First-principles data

At the r²SCAN level, CsCl-type AuMg shows a ΔEf of -0.61 eV/atom.
According to r2SCAN+rVV10, cubic Cd8Te7S [No. 216] has a ΔEf of -0.53 eV/atom.
At the HSEsol level, Pb7ZnSn24Te32 [R3m] shows a ΔEf of -0.31 eV/atom.
At the r²SCAN level, rhombohedral CuBa2O2Br [No. 166] shows a ΔEf of -2.27 eV/atom.
According to r²SCAN, CaPd2Cu [I4/mmm] has a ΔEf of -0.36 eV/atom.
At the r²SCAN level, MgZr2Cu [P4mm] shows a ΔEf of -0.07 eV/atom.
At the r²SCAN level, rhombohedral Ca7Sr24GeO32 [No. 160] shows a ΔEf of -2.94 eV/atom.
According to PBEsol, monoclinic Sn3AgSr3 [No. 12] has a ΔEf of -0.65 eV/atom.
According to r²SCAN, cubic CuPt6Mg [No. 225] has a ΔEf of -0.37 eV/atom.
According to r²SCAN, triclinic Ta7OsZn8O28 [No. 1] has a ΔEf of -2.41 eV/atom.
According to r2SCAN+rVV10, rhombohedral ZnNiSr2 [No. 160] has a ΔEf of -0.13 eV/atom.
According to r²SCAN, NdNi6Ge4 [P-6m2] has a ΔEf of -0.45 eV/atom.